DFT results

At the LDA on r²SCAN+rVV10 geometries level, an unsupported 8-cation-layer (011) slab cleaved from ferroelectric o-ZrO₂ (Pca21) (polar axis c, with 2 × (OH⁻ added on the positive face and H⁺ added on the negative face) per 38 Å² cell) (remark: not checked against measurements; includes the effect of the field from its faces' net charge) shows a surface excess energy per unit area relative to the parent crystal and gaseous H₂O at 0 K, averaged over both sides of 0.922 J m⁻² and an energy measured from the monoclinic (P21/c) bulk and a reservoir of free H₂O at 0 K of 312.3 meV per cation.
At the HSE06 on r²SCAN+rVV10 geometries level, a free-standing (001) film of 6 cation layers cut from polar orthorhombic (Pca21) Hf0.5Zr0.5O2 (polar axis c, Hf and Zr in alternate planes, with 2 H2O taken up on each face per 26 Å² cell, faces named by its polarization as cut) (remark: not checked against measurements; the film left that phase as it relaxed, and what it became depends on the search) shows a surface excess energy per unit area relative to the parent crystal and gaseous H₂O at 0 K, averaged over both sides of -0.128 J m⁻² and an energy measured from the monoclinic (P21/c) bulk and a reservoir of free H₂O at 0 K of 32.0 meV per cation.
At the LDA on r²SCAN+rVV10 geometries level, an unsupported 6-cation-layer (001) slab cleaved from ferroelectric o-HfO₂ (Pca21) (polar axis c, 1×2 cell, with 3 × (F⁻ added on the positive face and O replaced by F on the negative face) per 52 Å² cell) (remark: not checked against measurements; includes the effect of the field from its faces' net charge; it may have no barrier to the lower form; only metastable) shows an area-normalized excess energy ΔE/2A (average of both faces, relative to the crystal and free HF and H₂O at 0 K) of 0.677 J m⁻² and a relative energy (references: monoclinic P21/c bulk, free HF and free H₂O, 0 K) of 233.0 meV per cation.